Calculated properties

ZrGe2F8 in C2/m, holes / HSE06 + spin-orbit coupling / Seebeck coefficient α for a doping density of 1e+18/cm³ at room temperature 700 μV/K / Seebeck coefficient α for a doping density of 1e+19/cm³ at room temperature 502 μV/K / Seebeck coefficient α for a doping density of 1e+20/cm³ at room temperature 307 μV/K / Seebeck coefficient α for a doping density of 1e+21/cm³ at room temperature 130 μV/K
FeNbSb half-Heusler, CB electrons / r²SCAN + spin-orbit coupling (remark: The undoped crystal's own electrons and holes change the coefficient by 10 μV/K or more up to 10¹⁸ per cm³ at 600 K and up to 10¹⁹ at 900 K, and the second set's often at heavier doping and lower temperature too. Those values hang on the gap, and on giving electrons and holes the same relaxation time. HSE06 gives these bands a gap of 1.25 eV) / Seebeck coefficient α for a doping density of 1e+18/cm³ at room temperature -455 μV/K / Seebeck coefficient α for a doping density of 1e+19/cm³ at room temperature -261 μV/K / Seebeck coefficient α for a doping density of 1e+20/cm³ at room temperature -100 μV/K / Seebeck coefficient α for a doping density of 1e+21/cm³ at room temperature -25 μV/K
Li$_2$VO$_6$P in Pna2$_1$, no. 33, mobile holes (h⁺) / r²SCAN + spin-orbit coupling (remark: The holes are so heavy that they may hop rather than move in bands, which the calculation assumes) / Seebeck coefficient α for a doping density of 1e+18/cm³ at room temperature 768 μV/K / Seebeck coefficient α for a doping density of 1e+19/cm³ at room temperature 570 μV/K / Seebeck coefficient α for a doping density of 1e+20/cm³ at room temperature 372 μV/K / Seebeck coefficient α for a doping density of 1e+21/cm³ at room temperature 176 μV/K
BeCu$_2$SiSe$_4$ in I-42m, no. 121, CB electrons / r²SCAN + spin-orbit coupling (remark: The undoped crystal's own electrons and holes change the coefficient by 10 μV/K or more up to 10¹⁸ per cm³ at 900 K, and the second set's often at heavier doping and lower temperature too. Those values hang on the gap, and on giving electrons and holes the same relaxation time. r2SCAN usually makes a gap too narrow. HSE06 gives these bands a gap of 1.63 eV) / Seebeck coefficient α for a doping density of 1e+18/cm³ at room temperature -450 μV/K / Seebeck coefficient α for a doping density of 1e+19/cm³ at room temperature -257 μV/K / Seebeck coefficient α for a doping density of 1e+20/cm³ at room temperature -98 μV/K / Seebeck coefficient α for a doping density of 1e+21/cm³ at room temperature -35 μV/K
Hf$_3$Ba$_4$O$_{10}$ in I4/mmm, no. 139, mobile holes (h⁺) / HSE06 + spin-orbit coupling / Seebeck coefficient α for a doping density of 1e+18/cm³ at room temperature 751 μV/K / Seebeck coefficient α for a doping density of 1e+19/cm³ at room temperature 553 μV/K / Seebeck coefficient α for a doping density of 1e+20/cm³ at room temperature 357 μV/K / Seebeck coefficient α for a doping density of 1e+21/cm³ at room temperature 170 μV/K
LaAsO3 in P21/m, holes / r²SCAN + spin-orbit coupling / Seebeck coefficient α for a doping density of 1e+18/cm³ at room temperature 602 μV/K / Seebeck coefficient α for a doping density of 1e+19/cm³ at room temperature 404 μV/K / Seebeck coefficient α for a doping density of 1e+20/cm³ at room temperature 213 μV/K / Seebeck coefficient α for a doping density of 1e+21/cm³ at room temperature 81 μV/K
Hf$_2$CN$_4$ in P-3m1, no. 164, mobile holes (h⁺) / HSE06 + spin-orbit coupling / Seebeck coefficient α for a doping density of 1e+18/cm³ at room temperature 632 μV/K / Seebeck coefficient α for a doping density of 1e+19/cm³ at room temperature 434 μV/K / Seebeck coefficient α for a doping density of 1e+20/cm³ at room temperature 236 μV/K / Seebeck coefficient α for a doping density of 1e+21/cm³ at room temperature 65 μV/K
Ti$_2$ZrPb$_3$O$_9$ in Cm, no. 8, mobile holes (h⁺) / HSE06 + spin-orbit coupling / Seebeck coefficient α for a doping density of 1e+18/cm³ at room temperature 494 μV/K / Seebeck coefficient α for a doping density of 1e+19/cm³ at room temperature 297 μV/K / Seebeck coefficient α for a doping density of 1e+20/cm³ at room temperature 120 μV/K / Seebeck coefficient α for a doping density of 1e+21/cm³ at room temperature 26 μV/K